Computed values

- lone copper adatom at a close-packed step on Cu(100) whose edge has tantalum in every second site: RPBE (remark: the same calculation in r2SCAN+rVV10 missed its lab check on barriers; the added element's arrangement is assumed) activation energy for adatom hopping on the upper terrace 0.557 eV, Ea for hopping along the step foot 0.131 eV, descent saddle-point energy for the hop mechanism, relative to the upper-edge adsorption site 0.469 eV, EES (hopping), descent saddle relative to terrace saddle -0.406 eV, interlayer diffusion barrier by the exchange (push-out) mechanism, from the upper step edge 0.144 eV, ESB for descent by exchange (descent transition state relative to terrace transition state) -0.731 eV